compound & space group & functional & result \\
\hline
Cd$_3$Y & Fm$\bar{3}$m, No. 225 & DFT (r2SCAN) & formation energy -0.3 eV/atom \\
IrO$_2$H & Pnnm, No. 58 & r²SCAN+rVV10 & magnetic moment 0.0 μB/atom \\
Tl$_2$SeO$_3$ & Cm, No. 8 & DFT (r2SCAN) & magnetic moment 0.0 μB/atom \\
ScKCl$_2$F$_2$ & P4/mmm, No. 123 & G₀W₀@r²SCAN & least direct gap by G0W0 from r2SCAN 8.57 eV; excess of the least direct gap over the band gap by G0W0 from r2SCAN 0.02 eV \\
Ca2Yb2Sb2O & I4/mmm & r²SCAN+rVV10 & formation energy -1.9 eV/atom \\
Os$_2$CaLi$_2$O$_7$ & I4/mmm, No. 139 & r²SCAN linear response, mean field & mean-field Néel temperature by linear response 909 K \\
GdPt2Au2 & Cmmm & DFT (r2SCAN) & volume 18 Å³/atom \\
CrFeZnO$_4$ & P$\bar{4}$m2, No. 115 & DFT (r2SCAN) & volume 10 Å³/atom \\